DFT results

Q: What does r2SCAN+rVV10 give for ScTi6V (P-6m2, hexagonal)?
A: The density of states N(E) averaged over approximately EF ± 0.2 eV is 0.943 states/eV per atom.

Task: estimate the PBEsol result for w-InN ((11-20) biaxial strain, ε = -1.5%).
Answer: (11-20) out-of-plane strain 1.444 %

Task: estimate the MACE-MPA-0 (machine-learned potential) result for MnFeNi6 (Fm-3m).
Answer: heat of formation -0.11 eV per atom

Q: What does LDA give for CdZn3Te4 (P3m1, trigonal)?
A: The electron effective mass m* is 0.07 m0.

Task: estimate the rev-vdW-DF2 result for AlB2N3 (P3m1) (at 3 GPa).
Answer: density of states N(E) averaged over approximately EF ± 0.4 eV 0.284 states/eV per atom

Q: What does PBE give for Nb3Mn2Si (Fd-3m, cubic)?
A: The lattice parameter a is 11.26 Å.

Task: estimate the PBEsol result for Hf2Ti3NbN6 (C2/m, monoclinic) ((001) biaxial strain, ε = -1%).
Answer: density of states N(E) averaged over approximately EF ± 0.4 eV 0.394 states/eV per atom, ΔE vs. the undeformed cell 4.411 meV atom⁻¹ and mean in-plane normal stress in the tension-positive convention -6.752 GPa

Task: estimate the rigid-ion Morse (force field) result for TiSi2O6 (C2, monoclinic) ((100) biaxial strain, ε = -1%).
Answer: cell volume per atom 14.1 Å3/atom

Task: estimate the PBEsol result for Mg3S2Se (P-6m2, hexagonal).
Answer: electron effective mass m* 0.48 m0

Task: estimate the PBEsol result for Hf3Ti2N5 (Immm).
Answer: ρ 10.99 g/cm^3, average distance from each atom to its closest neighbor 2.164 Å, lattice parameter a 3.104 Å, b-axis lattice constant 4.400 Å, length of lattice vector c 15.51 Å and mean bond length between the Ti site and its 6 nearest neighbours 2.171 Å

Task: estimate the vdW-DF result for PbSiAs2 (R3m, rhombohedral).
Answer: density of states N(E) averaged over approximately EF ± 0.2 eV 0.114 states/eV per atom

Q: What does PBEsol give for La2ZnTiO6 (R-3, rhombohedral)?
A: The heat of formation is -3.09 eV per atom.